First-principles data

## orthorhombic PtSi, -2% equibiaxial strain in (001)
GGA-PBEsol results
longest distance from Pt to its first shell of neighbours: 2.906 Å
strain normal to the (001) plane: 2.048 %

## PtPdSi (I-4m2)
rSCAN results
remark: doubtful: it includes the strain energy of another functional's geometry
formation energy: -0.69 eV per atom

## ZnGeBr5Cl, sheet
HSE06@PBE results
calculated band gap: 2.70 eV

## As₂CaCoPd (#119)
GGA-PBE results
calculated band gap: 0.00 eV

## SrScIr4 (F-43m), +4.5% biaxial strain in the (001) plane
GGA-PBEsol results
calculated band gap: 0.00 eV

## Ge5Si (Imm2), -1% uniaxial strain along [100]
GFN1-xTB (tight binding) results
calculated smallest direct gap: 0.487 eV

## AgCuF₆Mn (#102)
PBE+U results
lattice constant a: 4.932 Å
lattice constant c: 9.931 Å

## SrPbSn2O6 (Amm2)
WC results
calculated smallest direct gap: 1.725 eV

## AsFNa₄ (#166)
PET-MAD-S 1.6 (machine-learned potential) results
lowest optical phonon at the zone centre (negative if imaginary): -134.6 cm⁻¹

## Ge3Si3N8 (C2), -3% biaxial strain in the (100) plane, other dimensions held
GGA-PBEsol results
mean in-plane stress, positive in tension: -16.28 GPa

## N₁₁Si₆Y₃ (#100)
r²SCAN results
lattice constant a: 9.898 Å
lattice constant c: 4.849 Å
density: 4.120 g/cm³
mean distance to the nearest neighbour: 1.811 Å
shortest distance from Y to its first shell of neighbours: 2.340 Å
longest distance from Y to its first shell of neighbours: 2.546 Å

## MoN₆Ti₃V₂ (#25)
DFT-LDA results
volume: 9.0 Å³ per atom

## C₆GeSi₅ (#157)
GFN1-xTB (tight binding) results
hole mass (harmonic mean over directions): 0.997 m_e

## FeNi (#166), +1% equibiaxial strain in (0001)
EAM (force field) results
energy relative to the unstrained cell: 2.253 meV/atom
mean in-plane stress, positive in tension: 3.120 GPa

## ordered Ge₀.₅Si₀.₅O₂ (#65), under uniaxial strain of +1% in the [010] direction
optB88-vdW results
energy relative to the unstrained cell: 1.203 meV/atom
uniaxial stress, positive in tension: 4.275 GPa

## Hf2ZrTiO8 (P2), +1.6% uniaxial strain along [001]
GGA-PBE results
lattice constant a: 5.591 Å
lattice constant b: 5.575 Å
lattice constant c: 6.017 Å
density: 6.305 g/cm³
mean distance to the nearest neighbour: 2.017 Å
shortest distance from O to its first shell of neighbours: 1.969 Å